Calculated properties

Formula	Space group	System	measured	Method	Result
Hf3Sc6C8	P-31m	-	-	r²SCAN	enthalpy of formation -0.69 eV/atom
Si4TeSe7	P2	Al_Si defect	-	r2SCAN, against HSE06's band edges	dopant acceptor ionization energy E_A − E_V 0.77 eV; deepest defect transition level, from the nearer of the VBM and CBM 0.77 eV
Ta10Ge6Si(10-12) surface	P-31m	-	-	r²SCAN	electron work function 4.00 eV
Ni2Mg5O8	Immm	-	-	r2SCAN+U	enthalpy of formation -2.39 eV/atom
CuYBaSe3	Cmcm	-	-	r²SCAN	magnetization M 0.00 μB per atom
Ga15PdBi7PbO36	P1	-	-	r2SCANh	volume per atom 12.9 Å^3/atom
Fe5Mg3Na2O10	P-1	-	-	r2SCAN+U+rVV10	shear modulus G 89 GPa; Young's modulus 225 GPa
double perovskite AlSr2SbO6	-	-	-	r2SCAN+rVV10	bulk modulus B 182 GPa
KTiW3Si8N16	P-6m2	-	-	r²SCAN	bulk modulus B 101 GPa
Al2NiMg(110) surface	P4/mmm	spin-paired calculation	-	r²SCAN	surface energy γ 1.17 J/m^2
SnHoNaGeTe4	P2/m	-	-	r2SCAN+rVV10	bulk modulus B 30 GPa
WZr7N8(100) surface	Fm-3m	-	-	r²SCAN	surface energy γ 1.52 J/m^2
CdHgOSe	Pca21	-	-	r²SCAN	volume per atom 21.5 Å^3/atom
Al2BeBa2Si3O12	R3	-	-	r²SCAN	volume per atom 14.4 Å^3/atom
BaB2O4	Pbcn	-	BaB2O4 (β, R3): bulk modulus 60.6 GPa	r2SCAN+rVV10	bulk modulus B 68 GPa
Al2CuRh	Cmme	-	-	r2SCAN+rVV10	volume per atom 13.1 Å^3/atom
Zn8Be8Ge15WN32	P-4	-	-	B3LYP	enthalpy of formation -0.34 eV/atom
ZrLi2O3	Fddd	-	-	r²SCAN	volume per atom 10.1 Å^3/atom
Pd3Cs2Se4	Fmmm	neutral Va_Se defect, selenium-rich environment	-	r²SCAN	formation enthalpy 2.37 eV
CuSi2O5	P-1	-	-	r2SCAN+U+rVV10	exfoliation energy per unit area 14.1 meV/Å²; exfoliation energy without dispersion correction 3.1 meV/Å²
Cu5C3N	P3m1	-	-	r2SCAN+rVV10	volume per atom 8.9 Å^3/atom
MoTi4Se4	I4/m	-	-	HSE06	calculated band gap 0.00 eV
AlB2-type LuB2	-	-	-	r²SCAN	magnetization M 0.00 μB per atom
Y2O2(CN2)	P-3m1	-	-	r2SCAN+rVV10	shear modulus G 22 GPa; Young's modulus 63 GPa
NaAlO2	P41212	-	NaAlO2 (Pna21): formation enthalpy -2.9468 eV/atom (298 K)	r²SCAN	enthalpy of formation -2.81 eV/atom
Sr2AgP	R-3m	-	-	r²SCAN	shear modulus G 17 GPa; Young's modulus 42 GPa
IrLaO3	Pnma	-	-	HSE06	calculated band gap 2.30 eV
Ni9Sb8	P-6m2	-	-	r²SCAN	bulk modulus B 128 GPa
Zr3Si4SbSe	Amm2	-	-	r²SCAN	enthalpy of formation -0.83 eV/atom
YTl2Cs6Te4F23	P-1	-	-	r2SCAN+rVV10	magnetization M 0.00 μB per atom
GaPtSi	R-3m	-	-	r²SCAN	enthalpy of formation -0.54 eV/atom
PtNi2Co3	C2	-	-	r²SCAN	decomposition energy ΔE_d (compound minus competing phases) 39 meV atom⁻¹; cohesive energy E_c 4.91 eV/atom; electronic density of states at the Fermi level N(E_F) 0.71 per eV per atom